Q: What does r²SCAN give for the orthorhombic GdF<sub>3</sub>(010) surface (10.4 Å thick film)?
A: The E<sub>surf</sub> is 0.66 J/m².

Q: What does PBEsol give for the tetragonal SrRuSi<sub>3</sub>(100) surface (I4mm) (8.4 Å thick film)?
A: The E<sub>surf</sub> is 1.18 J/m².

Task: estimate the HSE06 result for the hexagonal Hf<sub>3</sub>Rh<sub>2</sub>NiGa<sub>3</sub>(10-10) surface (P-62m) (6.1 Å thick film) (remark: doubtful: it includes the strain energy of another functional's geometry).
Answer: E<sub>surf</sub> 2.26 J/m²

Task: estimate the BEEF-vdW result for the tetragonal Na<sub>2</sub>InGaSe<sub>4</sub>(100) surface (I-4) (16.8 Å thick film) (remark: doubtful: it includes the strain energy of another functional's geometry).
Answer: E<sub>surf</sub> 0.45 J/m²

Q: What does r2SCAN+rVV10 give for the rhombohedral Sc<sub>4</sub>Co<sub>2</sub>Cu(10-11) surface (R-3m) (11.2 Å thick film)?
A: The E<sub>surf</sub> is 1.86 J/m².

Task: estimate the N12 result for the (100) surface of Pt2Pd2Ni5 (C2/m) (20.8 Å film) (remark: doubtful: it includes the strain energy of another functional's geometry).
Answer: E<sub>surf</sub> 2.12 J/m²

Q: What does HSE03 give for the rhombohedral Mn<sub>2</sub>AuC(11-20) surface (R-3m) (7.2 Å thick film) (remark: doubtful: it includes the strain energy of another functional's geometry)?
A: The E<sub>surf</sub> is 1.59 J/m².

Q: What does r2SCAN+SOC give for the orthorhombic In<sub>3</sub>As<sub>2</sub>Sb(110) surface (Cmc2<sub>1</sub>) (8.6 Å thick film) (remark: doubtful: it includes the strain energy of another functional's geometry)?
A: The E<sub>surf</sub> is 0.44 J/m².

Task: estimate the AM05 result for the tetragonal CaAgCuSi<sub>2</sub>(100) surface (I-4m2) (6.2 Å thick film).
Answer: E<sub>surf</sub> 1.33 J/m²

Q: What does HSE06 give for NbWMn4 (10-10) (P-3m1, trigonal) (12.2 Å film) (remark: doubtful: it includes the strain energy of another functional's geometry)?
A: The E<sub>surf</sub> is 3.37 J/m².

Q: What does LDA give for the tetragonal LaCu<sub>2</sub>(110) surface (I4<sub>1</sub>/amd) (12.7 Å thick film) (remark: doubtful: it includes the strain energy of another functional's geometry)?
A: The E<sub>surf</sub> is 1.15 J/m².

Q: What does MS1 give for the orthorhombic ZrNiSi(100) surface (Imm2) (5.9 Å thick film) (remark: doubtful: it includes the strain energy of another functional's geometry)?
A: The E<sub>surf</sub> is 2.28 J/m².